Crystal & Symmetry & Case & Method & Remark & Result \\
\hline
IrO2 & P42/mnm & Ag migration by the interstitial mechanism & DFT (r2SCAN) & a structure wasn't relaxed in its final electronic state & net atomic charge of Ag from Bader analysis, lowest-energy state 0.71 e; m_Ag, lowest-energy state 0 μB; ΔV$_{rel}$ (ground state) 13.0 Å^3; d$_{min}$(Ag-O) in the lowest-energy configuration 2.16 angstrom; d$_{min}$(Ag-Ir) in the lowest-energy configuration 2.53 angstrom \\
Ag interstitial in a-SiOCN with 11% H & - & defect charge 0, energetically preferred site of each cell, arithmetic mean over cells & DFT (r2SCAN) & the glass is a bond-switching model & Bader effective charge of Ag, positive for electron loss 0.08 e; total magnetic moment 1 μB \\